ZB GaAs, vanadium on the Ga site, charge -1, spin 3/2, about C3v symmetry, nucleus: As with 3 Ga at 2.42 Å and 1 V at 2.50 Å, 2.5 Å from the atom with the most spin | DD-PBE0 on HSE06 geometries (remark: the isotropic part lacks core polarization) | A_iso(⁷⁵As): -25.6 MHz | ⁷⁵As anisotropic hyperfine constant b (A∥ = a + 2b): -3.19 MHz
fluorine incorporated in place of oxygen in the amorphous InGaZnO4 network, O site originally coordinated by Zn (1.91 Å) and three In (2.09, 2.18 and 2.27 Å) | DD-PBE0 (remark: a learned potential made the glass; not checked against measurements; one site in one model) | Fermi level, counted upwards from the conduction band minimum, at which the ion takes two electrons and parts into a neutral O vacancy and a distant ion (charge +1): -0.17 eV
clean GaAs(111)B-(2×2) surface, neutral B atom on Ga's site, surface supercell of 1.66 nm² | r2SCAN+rVV10 | mean B–host bond distance with B in the 2nd atomic layer: 2.12 Å | mean B-host bond length in the third subsurface layer: 2.16 Å | average bond length between a B atom in the sixth atomic layer and its host neighbors: 2.16 Å
ZrN (Fm-3m), under a constant hydrostatic tension of 2 GPa, in tension along [100], other stresses relaxed, stress and strain counted from the hydrostatic state | DFT-r2SCAN (remark: past the first instability in r2SCAN) | relative change in volume ΔV/V0 under 10% tensile strain: 6.9 % | relative change in volume ΔV/V0 under 12.5% tensile strain: 8.6 % | relative change in volume ΔV/V0 under 15% tensile strain: 10.2 %